DFT results

Within r2SCAN with HSE06 band edges, an Al atom occupying a Zn lattice site (AlZn) in ZnMg₂N₂ [I4/mmm, tetragonal] (host decomposition products as atomic reservoirs) is found to have an energy of formation for net charge +1 with the electron chemical potential at the VBM of 1.55 eV, an energy of formation for net charge 0 with the electron chemical potential at the VBM of 2.45 eV and an energy of formation for net charge -1 with the electron chemical potential at the VBM of 3.86 eV.
A N atom occupying a S lattice site (NS) in GaYS₃ [Ama2, orthorhombic] (4b lattice site, (x, y, z) = (0.25, 0.28, 0.23), growth limit where this defect forms most easily) was studied in r2SCAN+rVV10 with HSE06 band edges (remark: further charges may be stable), where its energy of formation for net charge +3 with the electron chemical potential at the VBM equals 1.84 eV, its energy of formation for net charge +2 with the electron chemical potential at the VBM equals 2.10 eV, its energy of formation for net charge +1 with the electron chemical potential at the VBM equals 2.70 eV, its energy of formation for net charge 0 with the electron chemical potential at the VBM equals 2.43 eV and its energy of formation for net charge -1 with the electron chemical potential at the VBM equals 3.17 eV.
The Hf self-interstitial (Hfᵢ) in HfSiO₄ [I4₁/amd, tetragonal] (in the growth regime where the defect forms most readily) was studied in r2SCAN with HSE06 band edges, where its energy of formation for net charge +4 with the electron chemical potential at the VBM equals -8.37 eV, its energy of formation for net charge +3 with the electron chemical potential at the VBM equals -5.21 eV, its energy of formation for net charge +2 with the electron chemical potential at the VBM equals -0.93 eV, its energy of formation for net charge +1 with the electron chemical potential at the VBM equals 4.21 eV, its energy of formation for net charge 0 with the electron chemical potential at the VBM equals 9.80 eV and its energy of formation for net charge -1 with the electron chemical potential at the VBM equals 15.93 eV.
A F atom occupying a S lattice site (FS) in Al₂CS [I4̄2d, tetragonal] (in the growth regime where the defect forms most readily) was studied in r2SCAN with HSE06 band edges, where its energy of formation for net charge +1 with the electron chemical potential at the VBM equals -0.30 eV, its energy of formation for net charge 0 with the electron chemical potential at the VBM equals 2.18 eV and its energy of formation for net charge -1 with the electron chemical potential at the VBM equals 5.16 eV.
Within r2SCAN with HSE06 band edges, N on S's site in Cu2MgSiSe2S2 [Fmm2] (in the growth that favours it most) is found to have an energy of formation for net charge 0 with the electron chemical potential at the VBM of 3.01 eV and an energy of formation for net charge -1 with the electron chemical potential at the VBM of 3.15 eV.
Within r2SCAN with HSE06 band edges, a La atom occupying a Ca lattice site (LaCa) in ordered Sr₀.₇₅Ca₀.₂₅HfO₃ [Pm, monoclinic] (in the growth regime where the defect forms most readily) (remark: further charges may be stable) is found to have an energy of formation for net charge +1 with the electron chemical potential at the VBM of -4.94 eV.
Interstitial H in Ba3Ca2Si2N6 [C2/c] (in the growth that favours it most) was studied in r2SCAN with HSE06 band edges (remark: further charges may be stable), where its energy of formation for net charge +1 with the electron chemical potential at the VBM equals -0.57 eV and its energy of formation for net charge -1 with the electron chemical potential at the VBM equals 2.39 eV.
An Y atom occupying a Dy lattice site (YDy) in DyPS₄ [I4₁/acd, tetragonal] (8b lattice site, (x, y, z) = (0, 0.25, 0.12), growth limit where this defect forms most easily) was studied in r2SCAN with HSE06 band edges, where its energy of formation for net charge 0 with the electron chemical potential at the VBM equals -0.06 eV.
Ga vacancy in CaGa2P2 [P63/mmc] (in the growth that favours it most) was studied in r2SCAN with HSE06 band edges (remark: further charges may be stable), where its energy of formation for net charge -3 with the electron chemical potential at the VBM equals 2.33 eV.
Within r2SCAN with HSE06 band edges, an O vacancy (VO) in corundum-type In₂O₃ (in the growth regime where the defect forms most readily) (remark: further charges may be stable) is found to have an energy of formation for net charge +2 with the electron chemical potential at the VBM of -3.76 eV, an energy of formation for net charge +1 with the electron chemical potential at the VBM of -1.29 eV and an energy of formation for net charge 0 with the electron chemical potential at the VBM of 1.30 eV.
Within r2SCAN with HSE06 band edges, a Li atom occupying a Be lattice site (LiBe) in BeZn₂O₃ [Imm2, orthorhombic] (in the growth regime where the defect forms most readily) (remark: further charges may be stable) is found to have an energy of formation for net charge +1 with the electron chemical potential at the VBM of 1.82 eV, an energy of formation for net charge 0 with the electron chemical potential at the VBM of 1.35 eV and an energy of formation for net charge -1 with the electron chemical potential at the VBM of 2.02 eV.
Within r2SCAN with HSE06 band edges, an O vacancy (VO) in Zr₃SiO₈ [I4̄2m, tetragonal] (Wyckoff position 8i (0.2, 0.2, 0.42), at the chemical potential limit that most favours the defect) is found to have an energy of formation for net charge +2 with the electron chemical potential at the VBM of -6.36 eV, an energy of formation for net charge +1 with the electron chemical potential at the VBM of -1.98 eV, an energy of formation for net charge 0 with the electron chemical potential at the VBM of 1.59 eV, an energy of formation for net charge -1 with the electron chemical potential at the VBM of 6.66 eV and an energy of formation for net charge -2 with the electron chemical potential at the VBM of 12.12 eV.
As on In's site in In2AlAs3 [I-4m2] (in the growth that favours it most) was studied in r2SCAN+rVV10 with HSE06 band edges, where its energy of formation for net charge +2 with the electron chemical potential at the VBM equals 0.61 eV, its energy of formation for net charge +1 with the electron chemical potential at the VBM equals 0.72 eV, its energy of formation for net charge 0 with the electron chemical potential at the VBM equals 1.24 eV and its energy of formation for net charge -1 with the electron chemical potential at the VBM equals 2.77 eV.
Within r2SCAN+rVV10 with HSE06 band edges, an As atom occupying a S lattice site (AsS) in HfS₃ [P2₁/m, monoclinic] (2e (0.03, 0.25, 0.83), under optimal growth conditions for forming this defect) is found to have an energy of formation for net charge +3 with the electron chemical potential at the VBM of 0.19 eV, an energy of formation for net charge +2 with the electron chemical potential at the VBM of 0.40 eV, an energy of formation for net charge +1 with the electron chemical potential at the VBM of 0.87 eV, an energy of formation for net charge 0 with the electron chemical potential at the VBM of 1.90 eV and an energy of formation for net charge -1 with the electron chemical potential at the VBM of 3.22 eV.
Within r2SCAN with HSE06 band edges, C on O's site in Na2PdO2 [Immm] (in the growth that favours it most) is found to have an energy of formation for net charge +2 with the electron chemical potential at the VBM of 5.79 eV, an energy of formation for net charge +1 with the electron chemical potential at the VBM of 5.49 eV, an energy of formation for net charge 0 with the electron chemical potential at the VBM of 6.30 eV and an energy of formation for net charge -1 with the electron chemical potential at the VBM of 8.28 eV.
The Si self-interstitial (Siᵢ) in ZrSi₂O₆ [C2/c, monoclinic] (in the growth regime where the defect forms most readily) was studied in r2SCAN with HSE06 band edges, where its energy of formation for net charge -2 with the electron chemical potential at the VBM equals 15.91 eV.
Within r2SCAN with HSE06 band edges, an interstitial Cu atom (Cuᵢ) in CaCN₂ [R3̄m, rhombohedral] (in the growth regime where the defect forms most readily) (remark: further charges may be stable) is found to have an energy of formation for net charge +2 with the electron chemical potential at the VBM of 0.57 eV, an energy of formation for net charge +1 with the electron chemical potential at the VBM of 0.52 eV, an energy of formation for net charge 0 with the electron chemical potential at the VBM of 3.88 eV, an energy of formation for net charge -1 with the electron chemical potential at the VBM of 7.18 eV, an energy of formation for net charge -2 with the electron chemical potential at the VBM of 12.29 eV and an energy of formation for net charge -3 with the electron chemical potential at the VBM of 17.19 eV.
The O self-interstitial (Oᵢ) in Al₂Ca₃O₆ [I4/mmm, tetragonal] (in the growth regime where the defect forms most readily) was studied in r2SCAN with HSE06 band edges (remark: further charges may be stable), where its energy of formation for net charge -1 with the electron chemical potential at the VBM equals 1.78 eV and its energy of formation for net charge -2 with the electron chemical potential at the VBM equals 2.68 eV.
An O vacancy (VO) in LiNbO3-type TiZnO₃ [R3c, rhombohedral] (in the growth regime where the defect forms most readily) was studied in r2SCAN with HSE06 band edges, where its energy of formation for net charge +2 with the electron chemical potential at the VBM equals -4.35 eV, its energy of formation for net charge +1 with the electron chemical potential at the VBM equals -0.95 eV, its energy of formation for net charge 0 with the electron chemical potential at the VBM equals 2.17 eV and its energy of formation for net charge -1 with the electron chemical potential at the VBM equals 6.55 eV.
An Al vacancy (VAl) in Al₅As₃S₃ [Pmm2, orthorhombic] (1a site (0, 0, 0), most favorable growth conditions for the defect) was studied in r2SCAN with HSE06 band edges (remark: further charges may be stable), where its energy of formation for net charge +1 with the electron chemical potential at the VBM equals 2.34 eV, its energy of formation for net charge -2 with the electron chemical potential at the VBM equals 4.94 eV and its energy of formation for net charge -3 with the electron chemical potential at the VBM equals 6.72 eV.
C on O's site in TlCd(NO2)3 [R3] (site 9b at 0.0 0.77 0.29, in equilibrium with the phases into which the crystal would decompose) was studied in r2SCAN with HSE06 band edges (remark: further charges may be stable), where its energy of formation for net charge 0 with the electron chemical potential at the VBM equals 6.68 eV.
A F atom occupying an O lattice site (FO) in Ta₃Ba₂CsO₁₀ [P4/mmm, tetragonal] (Wyckoff position 2h (0.5, 0.5, 0.1), at the chemical potential limit most favourable to the defect) was studied in r2SCAN with HSE06 band edges (remark: Its formation energy is below zero at every Fermi level, so either the crystal takes up this defect in bulk, or a competing phase that would limit it isn't listed), where its energy of formation for net charge +1 with the electron chemical potential at the VBM equals -3.50 eV and its energy of formation for net charge 0 with the electron chemical potential at the VBM equals -0.12 eV.
Within r2SCAN with HSE06 band edges, a Si atom occupying an Al lattice site (SiAl) in AlSr₂BaO₄F [I4/mcm, tetragonal] (in the growth regime where the defect forms most readily) (remark: further charges may be stable) is found to have an energy of formation for net charge +1 with the electron chemical potential at the VBM of -3.52 eV.
An O atom occupying a Sb lattice site (OSb) in Ir₃Ta₂MgSb₃ [Cc, monoclinic] (4a site (0.27, 0.42, 0.75), most favorable growth conditions for the defect) was studied in r2SCAN with HSE06 band edges (remark: further charges may be stable), where its energy of formation for net charge 0 with the electron chemical potential at the VBM equals 6.67 eV, its energy of formation for net charge -1 with the electron chemical potential at the VBM equals 6.86 eV, its energy of formation for net charge -2 with the electron chemical potential at the VBM equals 7.80 eV and its energy of formation for net charge -3 with the electron chemical potential at the VBM equals 8.28 eV.